Calculated properties

LDA+SOC run on LiAu3 [Pm-3m] (remark: doubtful) finished: density of states N(E) averaged over approximately E_F ± 0.2 eV = 0.275 states/eV per atom
r2SCAN meta-GGA run on Pt2Si [P63/mmc] finished: density of states N(E) averaged over approximately E_F ± 0.2 eV = 0.388 states/eV per atom